amorphous 3:1:1 indium-gallium-zinc oxide, O atom (neighbours Ga at 1.82 Å (which has 4 O), In at 2.07 Å (5 O), In at 2.09 Å (6 O)), undefected host, quenched structure no. 4 / LAK ΔSCF on r²SCAN geometries (remark: not checked against measurements; a learned potential made the glass) / XPS chemical shift ΔEb of the O 1s level relative to its mean in the defect-free film 0.21 eV
ordered Sc0.125Al0.875N (space group Cm), substitutional antimony on the aluminum site, chemically ordered alloy, 2a site, 4 N neighbors, mean bond length 1.91 Å / r2SCAN / m_loc(Sb), q = -1, PAW-sphere projection 0.15 Bohr magnetons
molecular O2 interstitial defect in low-density a-InGaZnO4 (5.53 g/cc), cavity-adjacent position occupied in the 0 charge state by spin-triplet O2, with a 2.38 Å Zn–O bond and the second O uncoordinated by metal / r2SCAN (remark: a learned potential made the glass; not checked against measurements, and a related check on crystals missed; one site in one model) / E_CBM - E(2−/0) 0.15 eV
clean Ru(0001) surface, bis(acetylacetonato)dicarbonylruthenium adsorbed on a full inhibitor layer of aniline (bound by aniline → C6H6N* + ½ H2; 1.9 per nm²), less one molecule per cell,, 1.57 nm² surface unit cell / transition-state theory on r²SCAN+rVV10 (remark: not checked against measurements; with estimated vibrations) / Ea(molecular desorption, 250 °C) in the Arrhenius rate law 3.25 eV / log₁₀ of the Arrhenius prefactor for desorption of the intact molecule, in s⁻¹, at 250 °C 20.4 / log10 of the first-order rate constant for molecular desorption in s⁻¹ at 150 °C -18.4 / log10 of the first-order rate constant for molecular desorption in s⁻¹ at 250 °C -10.9 / log10 of the first-order rate constant for molecular desorption in s⁻¹ at 350 °C -5.9
monoclinic (P21/c) Hf0.5Zr0.5O2 with C on 3.12% of the cation sites, stress-free, one quasi-random Zr16Hf15CO64 cell / r²SCAN+rVV10 (remark: not checked against measurements) / shortest edge length of the pseudo-cubic unit cell 5.131 Å / intermediate axis length of the pseudocubic unit cell 5.186 Å / pseudocubic long-axis length 5.299 Å
amorphous indium gallium oxide with an atomic In:Ga ratio of 1:2, Ga atom (bonded to 4 O; 3.71 Å from the defect) at an O vacancy (charge 0; the missing O was bonded to 1 In and 2 Ga; nearest metals Ga at 1.6 Å, Ga at 1.7 Å, In at 2.2 Å, In at 3.3 Å and Ga at 3.5 Å) / HSE06 on r²SCAN geometries (remark: such values missed their lab check; a learned potential made the glass) / ⁷¹Ga C_Q -11.1 MHz
Cl-passivated Si(001)-(2×1) with −1.5% biaxial in-plane strain, reaction H2(g) + Cl* → H* + HCl(g) (exchange with a surface group; the two bonds swap partners) at a surface Si atom, surface cell area 2.29 nm² / rev-vdW-DF2//r²SCAN+rVV10 (remark: not checked against measurements) / ΔE‡ (from the adsorbed state) 2.00 eV / saddle-point energy relative to the separated reactants 1.97 eV / Ea,rev (from adsorbed products) 1.35 eV
clean W(110) surface, bis(cyclopentadienyl)dimethylhafnium adsorbed on a full inhibitor layer of butylphosphonic acid (bound by BuPO3H2 → PC4H10O3* + ½ H2; 5.4 per nm²), less one molecule per cell,, 1.48 nm² surface unit cell, gas-phase pressure of 10 Pa / transition-state theory on optB88-vdW//r²SCAN+rVV10 (remark: not checked against measurements; its electronic state is in doubt; the reference layer relaxed to a lower form; with estimated vibrations) / base-10 logarithm of the equilibrium fractional coverage of the intact adsorbate at 250 °C, without reactions -8.3
freestanding (-111)-oriented monoclinic HfO2 (P21/c) thin film with a thickness of 2 cation layers, before adsorption / r²SCAN+rVV10 (remark: not checked against measurements) / effective coordination number (ECN) in cation layer 1 from the surface, top and bottom averaged 5.9
bare RuAl(110), surface Ru atom (bonded to H, 6 Al and 4 Ru; level with the adsorbate-free surface's top heavy atom; one of 2 alike) beside intact adsorbed HNEt2, coverage 1.00 per nm² / RPBE ΔSCF on r²SCAN+rVV10 geometries (remark: its lab check passed, but had no case like this) / Ru 3d5/2 binding energy shift relative to the substrate peak -0.13 eV
gas-phase dissociative ionization e⁻ + triaz → (CH3)2CHNN⁺ (as loosely held pieces) + NiPr + 2 e⁻, parent molecule: the neutral radical of the 1,3-diisopropyltriazenido ligand / ωB97M-V//ωB97X-D3(BJ) (remark: not checked against measurements) / thermochemical threshold Eth(0 K) 8.00 eV
an isolated pair of neutral N and Y atoms, lowest electronic state found, head-on collision, by centre-of-mass energy / scalar-relativistic LDA (remark: not checked against measurements) / classical turning point at 1 eV 1.318 Å / classical turning point at 3 eV 1.277 Å / classical turning point at 10 eV 1.175 Å / classical turning point at 30 eV 1.027 Å / classical turning point at 100 eV 0.826 Å / classical turning point at 300 eV 0.623 Å
gas-phase ion-pair formation e⁻ + BBr3(OMe2) → BBr2(OMe2)⁺ + Br⁻ + e⁻ / PBE0-D3(BJ)//ωB97X-D3(BJ) (remark: not checked against measurements) / thermochemical threshold Eth(0 K) 6.14 eV
clean Cu(111) surface, reaction EtI → I* + C2H5* (EtI = iodoethane), 0.88 nm² surface unit cell, gas-phase pressure of 10 Pa / transition-state theory on rev-vdW-DF2//r²SCAN+rVV10 (remark: this method missed its lab check on sticking probabilities) / kB T² d ln k/dT for the reaction from the adsorbed state at 250 °C 0.30 eV / log10 of the surface reaction rate constant relative to the adsorbed state, k in s⁻¹, T = 250 °C 10.9 / log10 of the backward rate constant (s⁻¹) at 250 °C 4.6 / log10 of the forward rate per site in s⁻¹ at 250 °C, ignoring the reverse reaction 4.1
gaseous Sn(NMe2)3, name: tris(dimethylamido)tin / binary-encounter-Bethe (BEB) theory on Hartree-Fock orbitals with an ωB97M-V threshold (remark: not checked against measurements) / total electron-impact ionization cross section at 8 eV 0.196 Å² / total electron-impact ionization cross section at 10 eV 0.820 Å² / total electron-impact ionization cross section at 12 eV 1.91 Å² / total electron-impact ionization cross section at 15 eV 4.19 Å² / total electron-impact ionization cross section at 20 eV 9.83 Å² / total electron-impact ionization cross section at 30 eV 18.4 Å²
c-boron arsenide, substitutional nickel on the boron site, net charge: -1, unpaired electrons: 2, free-carrier scattering omitted / PBEsol (partly with r²SCAN force constants) + T-matrix and Boltzmann transport (remark: the same calculation in r2SCAN missed its lab check on dopants that give free carriers; leaves out scattering by the defect's spin or reorientation; from a small supercell, whose images affect the defect strongly; sensitive to a small gap between the defect's levels) / number density of defects degrading the 300 K lattice thermal conductivity by 10% 4.5e+17 cm^-3 / number density of defects degrading the 300 K lattice thermal conductivity by 50% 4.8e+18 cm^-3